First-principles data

1. Sc6ZnSe5 (C2/m), (010)-oriented surface, film 11.4 angstroms in thickness: HSE06 (remark: doubtful: it includes the strain energy of another functional's geometry) surface formation energy 0.9 J/m²